Computed values

MoS2, 2D sheet, uniaxially strained in-plane by -1.6%, normal to a shortest lattice vector
functional: DFT-PBEsol
lowest zone-centre optic mode frequency (negative when imaginary): 286.3 cm⁻¹

CsLiBi2O6 in R3, no. 146
functional: MACE-MPA-0 (machine-learned potential)
lowest zone-centre optic mode frequency (negative when imaginary): 85.98 cm⁻¹

CoZnO2 in Cm, no. 8
functional: MACE-MPA-0 (machine-learned potential)
lowest zone-centre optic mode frequency (negative when imaginary): 89.06 cm⁻¹

ZrW2MoN4 in P2/m, no. 10
functional: PET-OMAD-S (machine-learned potential)
lowest zone-centre optic mode frequency (negative when imaginary): -180.3 cm⁻¹

KI in P63/mmc, no. 194, under an applied pressure of 1 GPa
functional: PBE+D3(BJ)
lowest zone-centre optic mode frequency (negative when imaginary): 58.77 cm⁻¹

MnTi2HfO6 in R3, no. 146
functional: PET-OMat-S (machine-learned potential)
lowest zone-centre optic mode frequency (negative when imaginary): 141.9 cm⁻¹

CuO in P42/mmc, no. 131
functional: DFT-PBEsol
lowest zone-centre optic mode frequency (negative when imaginary): 175.6 cm⁻¹

MgCd2CoO4 in R3m, no. 160
functional: CHGNet 0.3.0 (machine-learned potential)
remark: not the ground state
lowest zone-centre optic mode frequency (negative when imaginary): 37.68 cm⁻¹